MnIrCoAl in No. 216 by r2SCAN-L => electronic density of states near the Fermi level (within about 0.2 eV) 0.448 states/eV per atom, average v_F 1.723 10⁵ m/s, spin polarisation in the vicinity of the Fermi level 83.34 %, highest spin magnetic moment among all atomic sites 2.971 Bohr magnetons
CeTiGe in No. 129 by r²SCAN => electronic density of states near the Fermi level (within about 0.2 eV) 1.154 states/eV per atom, spin polarisation in the vicinity of the Fermi level 42.88 %, highest spin magnetic moment among all atomic sites 0.972 Bohr magnetons
Ta₂BP in No. 194, (112̄0) facet, 8.3 Å thick by HSE06 => electronic density of states near the Fermi level (within about 0.2 eV) 0.372 states/eV per atom
CoGaGe in No. 216 by HSE06 => electronic density of states near the Fermi level (within about 0.2 eV) 0.442 states/eV per atom, average v_F 8.661 10⁵ m/s